DFT results

Compound & System & Functional & Remark & Result \\
\hline
adsorbate-free Ta(110) & surface Ta atom (bonded to 10 Ta, and to S of the adsorbate; level with the adsorbate-free surface's top heavy atom; one of 3 alike) beside reacted EtSH (split into C2H5S (on Ta) and H (on Ta)), coverage 0.81 per nm² & PBEsol ΔSCF on r2SCAN+rVV10 geometries & its lab check passed, but had no case like this; other products may be lower & core-level Ta 4f7/2 binding energy (from the Fermi level, calibrated to one measured line) 21.94 eV; core-level Ta 4f7/2 binding-energy shift (relative to the substrate's own line) 0.37 eV \\
bare cubic TaN(100), distorted & surface Ta atom (bonded to H and 5 N; 0.5 Å below the adsorbate-free surface's top heavy atom; one of 3 alike) beside reacted trisilylamine (split into SiH2 (on N and Ta), 3 × H (on Ta) and H4NSi2 (on N and Ta)), coverage 0.65 per nm² & PBEsol ΔSCF on r2SCAN+rVV10 geometries & its lab check passed, but had no case like this; the thin slab distorts; the surface is metastable, as it has a lower form; the slab is probably too thin, so it may be 0.4 eV off; its calibration, in a metal, may not carry over; other products may be lower & core-level Ta 4f7/2 binding energy (from the Fermi level, calibrated to one measured line) 23.44 eV \\
SiO$_2$(101) (α-cristobalite, single SiOH: 4.9 nm⁻²) & Ta atom (bonded to 5 Cl, and to O of the surface) of intact adsorbed TaCl5, coverage 0.61 per nm² & r2SCAN ΔSCF on r2SCAN+rVV10 geometries & its lab check passed, but had no case like this; its calibration, in a metal, may not carry over; less sure for a transition metal in a compound & core-level Ta 4f7/2 binding energy (from the vacuum level of the adsorbate-free surface, calibrated to one measured line) 33.04 eV \\